Simulation summary

1. Pb2TiHfO6 in P4/mmm: LDA+U direction-averaged hole mass mh (harmonic mean) 0.435 mₑ
2. vanadium aluminum carbide MAX phase in P6₃/mmc, +3% uniaxial strain along [0001], other dimensions held: LDA electronic density of states near the Fermi level (within about 0.2 eV) 0.567 states/eV per atom, energy relative to the unstrained structure 10.71 meV/atom, uniaxial stress (+ tensile, − compressive) 9.700 GPa
3. NbVCN in P4/mmm: PBE electronic density of states near the Fermi level (within about 0.2 eV) 0.580 states/eV per atom, mean Fermi speed 5.080 10⁵ m/s
4. Mn₅Ba₆O₁₅ in R3: PBE+U lattice parameter along the a axis 10.13 Å, cell length c 13.09 Å
5. ordered H₂Mg₀.₅Zn₀.₅O₂ in C2/m, +1.5% uniaxial strain along [010]: HSE06@PBE calculated min. direct gap 5.369 eV
6. ordered In₀.₅Al₀.₅As in P3m1, +1.2% uniaxial strain along [0001]: PBEsol mean atomic volume 26 Å³ per atom
7. ordered CdS₀.₂₅Se₀.₂₅Te₀.₅ in P2/m: r²SCAN+rVV10 electronic density of states near the Fermi level (within about 0.2 eV) 0.211 states/eV per atom
8. ordered HfSe₀.₅Te₁.₅ in P3m1: HSE06 calculated band gap Eg 0.0 eV